First-principles data

DFT (PBEsol) gives CuMgHBr2 in P2/m a ⟨d⟩ from the Cu site to its 8 NNs of 3.089 Å.
DFT (PBEsol) gives CuAuSn6Bi2 in C2 a ⟨d⟩ from the Cu site to its 8 NNs of 2.802 Å.